Calculated properties

Q: What does rev-vdW-DF2 give for Al(C2H5)2(EtCp) adsorbed on Al/Ru-terminated RuAl(110) (remark: an adsorbate's ring lies on the surface, and has nearly left its metal)?
A: The intramolecular C–H bond length of the adsorbed species is 1.15 Å.

Q: What does r2SCAN+rVV10 on rescaled rev-vdW-DF2 geometries give for substitutional H at the Ta site 3.3 Å below the Si-terminated TaSi2(10-12) surface (H off-centre in the vacancy, vacancy formation energy included) (remark: the same calculation in rev-vdW-DF2 missed its lab check on pure metals)?
A: The substitution energy E_sub, H on Ta site, μ_H = ½ μ(H2, gas), μ_Ta = μ(bulk Ta) is 3.61 eV and the energy change on moving the impurity to this site from an equivalent site 4.2 Å below the surface is -0.67 eV.

Task: estimate the HSE06 + transition-state theory with a kT/h prefactor result for a regular Si-O bond near the HfO2/Si(001) interface (0.4 Å into the Si from interface 1, the upper (001) face of Si against HfO2, total charge 0, reaction: among the atoms of Si-O + HF, a step that breaks Si-O, Hf-O, O-Hf, O-H, Hf-F, Hf-O, O-Hf, Hf-O and Hf-F and forms Si-F, O-H, O-Hf, O-Hf, Hf-O, Hf-O and O-Hf) (remark: one path at one site in one model; a more direct path may be much lower; may include a change elsewhere in the stack; not checked against measurements).
Answer: order of magnitude, log10(k/s⁻¹), of the forward rate with zero-point vibrational energy correction at 125 °C -19.4, order of magnitude, log10(k/s⁻¹), of the forward rate with zero-point vibrational energy correction at 400 °C -6.0, log10(k_rev/s⁻¹) with zero-point energy correction at 125 °C 10.0 and log10(k_rev/s⁻¹) with zero-point energy correction at 400 °C 11.4

Q: What does HSE06-D3(BJ) give for the band of the antisymmetric C-H stretch of CH3 bonded to Si (6 modes per cell) at the reacting site after the step O-H* + SiMe3(NMe2) → O-SiMe3* + HNMe2 on α-quartz SiO2(10-10) (7.6 vicinal silanols nm⁻²) (in-plane cell area of 1.3 nm²) (remark: such values missed their lab check in r2SCAN+rVV10; the product may have lower forms)?
A: The intensity-weighted mean harmonic frequency is 3128 1/cm.

Q: What does HSE06 ΔSCF on r2SCAN+rVV10 geometries give for a C atom (in C6H18N3Sn; bonded to 3 H and N; C-N 1.48 Å; one of 2 alike) of reacted Sn(NMe2)4 (split into C6H18N3Sn (on In) and C2H6N (on P)) on InP(110) (clean surface) (0.68 nm⁻² coverage) (remark: not checked against measurements; other products may be lower)?
A: The C 1s core-level shift (CLS) referenced to C with 3 H and one N as bonded neighbors in the isolated Sn(NMe2)4 molecule is -0.70 eV.

Task: estimate the rev-vdW-DF2 result for an ordered monolayer of the thiol C18H38S (R-SH → RS* + ½ H2, R = octadecyl) on bare β-Mo2N(001) (molecular coverage 3.69 nm⁻², 2 per periodic cell) (remark: r2SCAN+rVV10's magnetism here may be an artefact).
Answer: number of tail bonds in the gauche conformation 0 per cell, avg. no. of bonds to substrate 3 per molecule and mean d(S_mol–Mo_surf) 2.57 Å

Q: What does HISS give for B on Si's site near the interface of pseudomorphic Si0.75Ge0.25 on Si(001) (0.7 Å into the Si0.75Ge0.25 from interface 1) (remark: one site in one model; shallow levels aren't counted)?
A: The defect charge q stable over the whole Si0.75Ge0.25 bandgap is -1 e.

Q: What does HISS + one-dimensional multiphonon theory with HSE06 coupling give for the complex formed by a silicon-on-carbon antisite defect and interstitial fluorine in 4H-carborundum (at the h site of C, total magnetic moment 0 μ_B for q = +1 and 1 μ_B for q = 0, metastable configuration for q = +1) (remark: one charge is never the lowest (negative U); one vibration describes it poorly; such values missed their lab check badly, and real capture can be far faster)?
A: The direct nonradiative multiphonon hole capture cross section at T = 300 K, initial charge state 0 is 1.4e-16 cm².

Q: What does r²SCAN give for cleavage on the (211) plane of SrF2 (Fm-3m) (fluorite-type structure, cut between atomic planes 1.18 Å apart, with Sr and F outermost on both sides)?
A: The rigid decohesion energy at an opening of 0.15 Å is 0.052 J/m^2, the rigid decohesion energy at an opening of 0.3 Å is 0.174 J/m^2, the rigid decohesion energy at an opening of 0.45 Å is 0.334 J/m^2, the rigid decohesion energy at an opening of 0.6 Å is 0.511 J/m^2, the rigid decohesion energy at an opening of 0.68 Å is 0.607 J/m^2 and the rigid decohesion energy at an opening of 0.8 Å is 0.750 J/m^2.

Task: estimate the r2SCAN ΔSCF result for a Zn atom (with a share of the trapped electrons; neighbours O at 1.93, 1.99 and 2.15 Å; nearest metal Zn at 2.36 Å; 2.96 Å from the defect) at interstitial H (charge -1; as a hydroxyl; nearest metals Zn at 2.2 Å, Zn at 2.5 Å, Zn at 2.6 Å, In at 2.8 Å and In at 2.9 Å) in amorphous In-Zn mixed oxide with a molar In-to-Zn ratio of 1:2 (remark: not checked against measurements; a learned potential made the glass; it may ionize in a larger cell; metals trap two of the electrons, and in HSE06 such forms are almost never as stable as charge +1; without the cell's charged background, about 0.2 eV higher per unit of positive charge).
Answer: ΔBE(Zn 2p) relative to the Zn mean in the defect-free film -0.77 eV

Task: estimate the HSE result for gallium-site platinum in cubic Ga3AlP4 (P-43m) (ordered structure, atoms exchanged with the bulk elements) (remark: a hybrid suits this metal reservoir poorly; not checked against measurements).
Answer: formation energy ΔEf with the Fermi level at the center of the bandgap 1.90 eV, lowest-formation-energy charge state at midgap -1 e, formation energy (charge +1, Fermi level at VBM) 1.37 eV, formation energy (charge 0, Fermi level at VBM) 1.90 eV, formation energy (charge -1, Fermi level at VBM) 3.04 eV and formation energy (charge -2, Fermi level at VBM) 4.54 eV

Q: What does PBE0-D3(BJ) on r2SCAN+rVV10 geometries give for one Ar atom in Ta3N5 in non-crystalline form (remark: not checked against measurements; a learned potential made the glass; in some cells a lower path may be missing, or what the saddle joins is unconfirmed, or the barrier is only a lower bound for its path)?
A: The median permeation barrier over 5 cells (highest point on the lowest-barrier path through the glass, relative to the free gas) is 5.53 eV.

Q: What does RPBE ΔSCF on r2SCAN+rVV10 geometries give for a Si atom (in CH3Cl2Si; bonded to C and 2 Cl, and to Si of the surface) of reacted SiMeCl3 (split into CH3Cl2Si (on Si and Ti) and Cl (on Ti)) on bare C54-TiSi2(001) (coverage 0.64 per nm²) (remark: not checked against measurements; the thin slab distorts; the surface is metastable, as it has a lower form; other products may be lower)?
A: The core-level Si 2p3/2 binding-energy shift (relative to Si bonded to C and 3 Cl in gaseous SiMeCl3, after adding the adsorbate-free surface's work function) is -3.66 eV.

Task: estimate the TASK on r2SCAN geometries result for AlSb (space group F-43m) doped with Se to 1.1×10²¹ cm⁻³ (6.25% substitution of Sb) (periodically repeated neutral impurity, at the pure host's r2SCAN+rVV10 lattice constants, SOC not included) (remark: not checked against measurements).
Answer: doping-induced valence band edge shift (aligned at the host cores) -0.108 eV, spectral weight retained by the valence band edge 93 %, atom-projected weight of Se at the valence band edge EV 1.4 %, conduction-band shift ΔEc relative to the undoped crystal, aligned at the host cores -0.186 eV, remaining spectral weight at the bottom of the conduction band 63 % and Se contribution to the conduction band minimum 10 %

Task: estimate the r2SCAN with semicore states result for a Zn atom (bonded to 4 O at 1.92 to 2.10 Å) in amorphous In-Ga-Zn-O (In:Ga:Zn = 5:1:6) (undefected host, quenched structure no. 5) (remark: such values missed their lab check; a learned potential made the glass).
Answer: zinc-67 quadrupolar coupling C_Q -25.6 MHz

Q: What does HSE give for the complex formed by hafnium-site lanthanum and interstitial hydrogen in hafnon (hafnium(IV) silicate) (charge +1, spin 1/2, about C1 symmetry, nucleus: H with 1 O at 0.99 Å and 1 La at 2.64 Å, part of the defect, 6.73 Å from the atom with the most spin) (remark: the defect's images may have set the spin's place)?
A: The ¹H principal hyperfine coupling constant (smallest in magnitude) is -0.24 MHz, the ¹H hyperfine parameter A2 (principal values ordered by magnitude) is -0.32 MHz and the largest-magnitude principal value of the ¹H hyperfine tensor is 0.59 MHz.

Task: estimate the ωB97X-D3(BJ) result for an intermediate complex in the ligand exchange InF3 + SiH2I2 → InF2I + SiH2FI in the gas phase (singlet state, off-pathway, with both old and new bonds present).
Answer: separation of the silicon and fluorine atoms between which the reaction forms a bond 1.89 Å and Mayer bond order of the Si–F bond formed in the reaction 0.53

Task: estimate the r2SCAN+rVV10 result for a surface O atom (bonded to 4 Zn; 1.7 Å below the adsorbate-free surface's top heavy atom) beside reacted XeF2 (split into FXe (on O) and F (on Zn)) on fluorinated wurtzite ZnO(10-10) (F coverage 11.9 nm⁻²) (0.75 nm⁻² coverage) (remark: the surface is metastable, as it has a lower form; other products may be lower).
Answer: O-Zn bond length (min) 1.87 Å and longest O–Zn bond 2.19 Å

Q: What does harmonic transition-state theory on RPBE//rev-vdW-DF2 give for *MoCl4 → *MoCl3 + *Cl on CO*-precovered Mo(110), 10.7 CO* nm⁻² (in-plane cell area 1.12 nm²) (remark: it may split as it lands; a ligand has nearly left the adsorbed molecule; the saddle has no imaginary mode on a rigid slab; may be too fast, as any rise to the separated fragments isn't counted; the reactant is unbound in this method, so this means little)?
A: The log10(kf/s⁻¹) at 200 °C is -9.1, the log10(kf/s⁻¹) at 300 °C is -5.5 and the log10(kf/s⁻¹) at 400 °C is -3.0.

Task: estimate the binary-encounter-Bethe (BEB) theory on Hartree-Fock orbitals with an ωB97M-V threshold result for gaseous BHCl2 (name: dichloroborane) (remark: this method missed its lab check).
Answer: peak total electron-impact ionisation cross-section 8.22 Å²

Q: What does optB88-vdW//rev-vdW-DF2 give for *N2O → *N2 + *O on CH2CHCH2*-precovered Rh(111), 3.0 CH2CHCH2* nm⁻² (in-plane cell area 1.01 nm²) (remark: not checked against measurements)?
A: The energy change of the surface reaction, each species adsorbed on its own is -2.37 eV.

Q: What does DD-PBE0 on HSE06 geometries give for the complex formed by oxygen-site fluorine and magnesium-site titanium in B1 magnesium monoxide (charge 0, spin 3/2, about Cs symmetry, nucleus: O with 6 Mg at 2.09 to 2.11 Å, 3.58 Å from the atom with the most spin)?
A: The isotropic part of the ¹⁷O hyperfine tensor is -16.2 MHz, the ¹⁷O dipolar hyperfine coupling T (A∥ = a_iso + 2T) is -1.28 MHz, the eQV_zz/h at the ¹⁷O nucleus is 0.26 MHz and the net spin within the atom's Voronoi cell is 0.033 electrons.

Q: What does HSE give for W on Hf's site next to a vacancy of Hf in monoclinic HfO2 (P21/c) (net spin 1 μB at charge -1 and 0 μB at charge -2) (remark: one charge is never the lowest (negative U); the host also self-traps holes; from an extrapolated curve; such barriers missed their lab check, and real ones can be far lower)?
A: The hole capture barrier Eb (classical, CCD, initial charge state q = -2) is 0.00 eV and the Marcus barrier height for hole trapping at the defect with charge -2 is 0.00 eV.

Task: estimate the RPBE//rev-vdW-DF2 result for cyclo[CH(CH2CH3)CH2CH2CH2CH2]* → cyclo[C(CH2CH3)CH2CH2CH2CH2]* + H* on Co/Si-terminated CoSi2(110) (remark: not checked against measurements).
Answer: energy change of the surface reaction, each species adsorbed on its own 0.78 eV

Q: What does HSE give for aluminum-site arsenic in 2H-aluminium nitride (total magnetic moment 0 μB for q = 0 and 1 μB for q = -1) (remark: one charge is never the lowest (negative U))?
A: The (0/-1) thermodynamic transition level above the valence band edge is 4.65 eV and the (0/-1) thermodynamic transition level below the conduction band edge is 0.95 eV.

Task: estimate the GGA-PBEsol result for an isolated Au adatom at the A step of stepped Zr(0001) (square microfacet) (remark: the same calculation in r2SCAN+rVV10 missed its lab check on barriers).
Answer: diffusion barrier for hops on the terrace above the step 0.161 eV, migration barrier along the step bottom, by hopping 0.400 eV, step-descent barrier by hopping, from the upper step edge 0.549 eV, step-edge (Ehrlich–Schwoebel) barrier for interlayer hopping, descent saddle minus terrace saddle 0.589 eV, step-down diffusion barrier via atomic exchange, relative to the upper-edge site 0.227 eV and Ehrlich–Schwoebel barrier for exchange (step-descent saddle energy minus terrace saddle energy) 0.268 eV

Task: estimate the detailed balance with unit sticking on optB88-vdW//rev-vdW-DF2 result for CH3CH2CH3 adsorbed on η2-CuAl(001) terminated by Al and Cu (axes b < c < a) (remark: the same calculation in rev-vdW-DF2 missed its lab check on binding energies).
Answer: log10 of the thermal desorption rate constant k_des in s⁻¹ at 200 °C 11.3, log10 of the thermal desorption rate constant k_des in s⁻¹ at 300 °C 11.9 and log10 of the thermal desorption rate constant k_des in s⁻¹ at 400 °C 12.2

Q: What does HSE06 on r2SCAN geometries give for an O atom (bonded to 1 Ga and 3 Zn; 2.55 Å from the defect) at an O vacancy (charge 0; the missing O was bonded to 1 Ga and 3 Zn; nearest metals Ga at 1.4 Å, Zn at 1.6 Å, Zn at 2.2 Å, Zn at 2.3 Å and Zn at 3.2 Å) in amorphous Ga-Zn oxide (Ga:Zn = 1:2) (remark: such values missed their lab check; a learned potential made the glass)?
A: The ¹⁷O NMR quadrupolar coupling parameter C_Q is 3.11 MHz.

Q: What does LAK on r2SCAN geometries give for a Ga atom (bonded to 4 O at 1.80 to 1.95 Å) in amorphous Ga-Zn mixed oxide with a molar Ga-to-Zn ratio of 2:1 (undefected host, quenched structure no. 7) (remark: such values missed their lab check; a learned potential made the glass)?
A: The ⁷¹Ga quadrupole coupling C_Q (eQV_zz/h) is 20.9 MHz.

Q: What does HSE06 on r2SCAN geometries give for an O atom (bonded to 2 In and 2 Zn; 2.57 Å from the defect) at interstitial H (charge -1; as H on metal; nearest metals In at 1.9 Å, In at 2.0 Å, In at 2.6 Å, In at 3.2 Å and In at 3.5 Å) in amorphous In-Zn mixed oxide with a molar In-to-Zn ratio of 1:1 (remark: such values missed their lab check; a learned potential made the glass; usually not the lowest form at this charge)?
A: The ¹⁷O NMR quadrupolar coupling parameter C_Q is 2.99 MHz.

Q: What does ωB97M-V//r2SCAN+rVV10 give for the reaction Hf* + 4 F* + 4 CH3COOH(g) → Hf vacancy + Hf(CH3COO)4(g) + 4 HF(g) at a top Hf atom (originally bonded to 6 F; already out on the surface, 6.3 Å from its lattice site) on fluorinated m-HfO2(-111) with 18.3 F/nm² (1.31 nm² cell of a rebuilt version of the surface) (remark: r2SCAN+rVV10 missed its lab check on which materials etch; the surface has many rebuilt forms, and lower ones may exist; the surface is metastable, as it has a lower form)?
A: The energy of the overall reaction per atom removed is 2.72 eV.

Q: What does RPBE//rev-vdW-DF2 give for SiCl4 adsorbed on Si-terminated tetragonal MoSi2(112) precovered with 5.6 I per nm² (1.24 nm² cell) (remark: the same calculation in rev-vdW-DF2 missed its lab check on clean surfaces; the surface itself rearranges)?
A: The E_ads (negative if bound) is 0.18 eV and the adsorption energy difference from the bare surface (positive if weaker) is -0.05 eV.